First-principles data

When Al4As2NP [Amm2, orthorhombic] (lattice fixed to that of Ga4NPAs2) is calculated with HISS, the calculated electronic band gap is 0.42 eV.